Calculations on Sc2TiRu2 in Cmmm with r²SCAN yield an unscreened plasma frequency of 3.92 eV, a √⟨v_F²⟩ of 4.92 ×10⁵ m/s, a ρλ of 16.6 ×10⁻¹⁶ Ω m², an ωp,min of 3.47 eV, a max. plasma freq. of 4.45 eV and a ρλ product along the best axis of 12.8 ×10⁻¹⁶ Ω m².
Calculations on Co3Pd4 in C2/m with r²SCAN (remark: metallic, and in good metals electrons carry most of the heat) yield a ratio of bulk to shear moduli (K/G) of 2.76, a P-wave velocity VP of 4.95 km s⁻¹, a transverse speed of sound of 2.45 km s⁻¹, an average sound velocity of 2.75 km s⁻¹, a ΘD of 343 K and a κL,min of 0.97 W/m·K.